Computed values

RuTi (space group Pm-3m), beryllium dopant on a titanium site
functional: RPBE on r2SCAN geometries
remark: not checked against measurements; may not be converged with the cell's size
dissolution energy of Be with elemental bulk Be and Ti as reference states: 0.88 eV

Ni₂Al₃ (space group P-3m1), palladium dopant on an aluminum site, lowest of the nonequivalent sites, elemental-reference or zero-vacancy-energy bounds for the rich limits, equilibrium with other compounds disregarded
functional: PBEsol on r2SCAN geometries
remark: not checked against measurements
defect formation energy of dissolved Pd, Ni-rich chemical potentials, bulk Pd reference: -0.22 eV
defect formation energy of dissolved Pd, Al-rich chemical potentials, bulk Pd reference: 0.82 eV

rhodium interstitial in amorphous MgAl₂O₄, in the 0 charge state, mean over the most stable site of each cell
functional: PBEsol on r2SCAN geometries
remark: not checked against measurements; a learned potential made the glass
solution energy referenced to bulk Rh: 3.49 eV
formation energy with μ_Rh set to the energy of an isolated Rh atom: -3.18 eV

Ta₅N₆ (space group P6₃/mcm), platinum dopant on a nitrogen site
functional: PBEsol on r2SCAN geometries
remark: not checked against measurements
defect formation energy of dissolved Pt, chemical potentials set by bulk Pt and N₂: 4.20 eV

gallium interstitial in amorphous Ta₄₀W₃₅Si₂₅, initial guess: largest voids, structure relaxed, mean across sites
functional: RPBE on r2SCAN geometries
remark: not checked against measurements; a learned potential made the glass; an estimate, as the glass settled further at some sites; the glass settled further at some sites
solution energy referenced to bulk Ga: 0.82 eV

Zn dissolved interstitially in a-Si:H with 10% H, in the 0 charge state, mean over the most stable site of each cell
functional: PBEsol on r2SCAN geometries
remark: not checked against measurements; a learned potential made the glass; the glass settled further in some cells
solution energy referenced to bulk Zn: -0.13 eV
formation energy with μ_Zn set to the energy of an isolated Zn atom: -1.71 eV

platinum dialuminide (PtAl₂) (space group Fm-3m), B at a vacancy trap on the Al sublattice, B neighbouring 3 Pt and 3 Al, vacancy creation included, B dissolved from rhombohedral α-B, Al removed to its elemental phase
functional: PBEsol on rescaled r2SCAN geometries
remark: not checked against measurements
solution energy without ZPE correction: 2.73 eV

copper (Cu) (space group Fm-3m), rhodium at a substitutional site
functional: RPBE on r2SCAN geometries
remark: not checked against measurements
solution energy of Rh relative to bulk Rh: 0.00 eV

extra Ge atom in PSG with P:Si = 1:8, charge +1, Fermi level at the gap centre, ⟨lowest-energy site⟩ averaged over the simulation cells
functional: r²SCAN
remark: not checked against measurements; the glass is a bond-switching model; the glass settled further in some cells
solution energy referenced to bulk Ge: 2.56 eV
formation energy with μ_Ge set to the energy of an isolated Ge atom: -1.32 eV

ditantalum nitride (Ta₂N) (space group P-31m), C at a vacancy trap on the Ta sublattice, 5 Ta adjacent to C, host N shifted off the ideal sites, including the cost of creating the vacancy, C supplied by CH₄ with H₂ evolution, pure Ta as reference for the removed atom
functional: PBEsol on rescaled r2SCAN geometries
remark: not checked against measurements
solution energy without ZPE correction: 3.60 eV
E_sol incl. r2SCAN ZPE: 3.07 eV

titanium silicon carbide (Ti₃SiC₂) (space group P6₃/mmc), O at a vacancy trap on the Si sublattice, O adjacent to 3 Ti, relative to the defect-free crystal and gas-phase O₂, pure Si as reservoir for the removed Si
functional: r2SCAN+rVV10 on rescaled r2SCAN geometries
remark: not checked against measurements
solution energy without ZPE correction: -2.00 eV
E_sol incl. r2SCAN ZPE: -1.97 eV

a-MgSiO₃, one Kr atom, at the minimum-energy site of one simulation cell, centre 2.33 Å from the closest atom of the guest-free glass, closest contact Kr···O = 2.74 Å
functional: r2SCAN+rVV10
remark: not checked against measurements; a learned potential made the glass; bonds of the glass change
solution energy E_sol (gas-phase reference, negative = bound): 0.76 eV
vibrational zero-point contribution to the solution energy E_sol: 0.02 eV